crystal, system, method, remark, result
bare Pt(111), "one impact of a neutral 6.8 eV Xe atom, incident at 45° from the normal, on a line that passes 0.44 Å from Pt at the top and 1.89 Å from Pt at the top, slab at 0 K, depths below the host's highest atom, negative above it", r²SCAN molecular dynamics, "one trajectory, not a mean", E_kin of the projectile at 1.3 fs 6.87 eV; E_kin of the projectile at 24 fs 6.91 eV; E_kin of the projectile at 44.4 fs 6.91 eV; E_kin of the projectile at 64.8 fs 6.76 eV; E_kin of the projectile at 85.8 fs 6.01 eV; E_kin of the projectile at 108.8 fs 4.62 eV
pristine ruthenium (0001) surface, "one impact of a neutral 15 eV Ar atom, incident along the normal, aimed at a point 0.1 Å from the highest Ru atom, on a line that passes 0.10 Å from Ru at the top and 1.48 Å from Ru 2.0 Å below the top, slab at 0 K, depths below the host's highest atom, negative above it", r²SCAN molecular dynamics, "one trajectory, not a mean", E_kin of the projectile at 68.9 fs 4.66 eV; E_kin of the projectile at 82.5 fs 4.72 eV
pristine tungsten (110) surface, "one impact of a neutral 25 eV H atom, incident along the normal, aimed at a point 0.1 Å from the highest W atom, on a line that passes 0.10 Å from W at the top and 1.48 Å from W 2.1 Å below the top, slab at 0 K, depths below the host's highest atom, negative above it", r²SCAN molecular dynamics, "one trajectory, not a mean; leaves out the loss to the electrons, which may be larger", E_kin of the projectile at 5.3 fs 26.77 eV; E_kin of the projectile at 6.1 fs 25.68 eV
"bare Si(100), with buckled dimers (p(2×2))", "one impact of a neutral 25 eV H atom, incident along the normal, aimed at a point 0.1 Å from the highest Si atom, on a line that passes 0.10 Å from Si at the top and 1.82 Å from Si 1.4 Å below the top, slab at 0 K, depths below the host's highest atom, negative above it", r²SCAN molecular dynamics, "the pseudopotentials make the closest collision's repulsion too low; one trajectory, not a mean", E_kin of the projectile at 0.1 fs 25.13 eV; E_kin of the projectile at 1 fs 25.57 eV; E_kin of the projectile at 1.9 fs 27.28 eV; E_kin of the projectile at 2.8 fs 26.45 eV; E_kin of the projectile at 3.9 fs 0.74 eV; E_kin of the projectile at 4.4 fs 9.81 eV
free sheet of graphene, "one impact of a neutral 25 eV Ar atom, incident along the normal, on a line that passes 1.10 Å from C at the top and 1.11 Å from C at the top, slab at 0 K, depths below the host's highest atom, negative above it", r²SCAN molecular dynamics, "one trajectory, not a mean", E_kin of the projectile at 1.2 fs 25.02 eV; E_kin of the projectile at 7.1 fs 24.61 eV; E_kin of the projectile at 13.2 fs 21.55 eV; E_kin of the projectile at 20.2 fs 10.59 eV; E_kin of the projectile at 22 fs 7.58 eV; E_kin of the projectile at 48.9 fs 1.31 eV
monolayer of MoS2, "one impact of a neutral 15 eV Ar atom, incident along the normal, on a line that passes 1.44 Å from S at the top and 1.89 Å from S at the top, slab at 0 K, depths below the host's highest atom, negative above it", r²SCAN molecular dynamics, "one trajectory, not a mean", E_kin of the projectile at 70.3 fs 1.47 eV; E_kin of the projectile at 88.2 fs 4.42 eV; E_kin of the projectile at 101.4 fs 5.56 eV; E_kin of the projectile at 113.9 fs 5.77 eV; E_kin of the projectile at 126.2 fs 5.78 eV
rearranged form of amorphous Si3N4 with F and NH, "one impact of a neutral 25 eV Ar atom, incident along the normal, aimed at a point 0.1 Å from the middle of the widest gap between the top atoms, on a line that passes 0.24 Å from H 1.7 Å below the top and 0.37 Å from N 2.5 Å below the top, slab at 0 K, at the moment of the greatest force on the projectile", r²SCAN molecular dynamics, "the total energy wasn't well conserved; one trajectory, not a mean; a learned potential made the glass", kinetic energy (KE) of the impinging particle 10.84 eV
pristine copper (111) surface, "one impact of a neutral 25 eV Ar atom, incident along the normal, on a line that passes 1.39 Å from Cu at the top and 1.43 Å from Cu at the top, slab at 0 K, depths below the host's highest atom, negative above it", r²SCAN molecular dynamics, "one trajectory, not a mean", E_kin of the projectile at 36.6 fs 2.75 eV; E_kin of the projectile at 78.4 fs 0.37 eV; E_kin of the projectile at 111.6 fs 1.02 eV; E_kin of the projectile at 140.1 fs 1.27 eV; E_kin of the projectile at 168.5 fs 1.34 eV; E_kin of the projectile at 192.2 fs 1.33 eV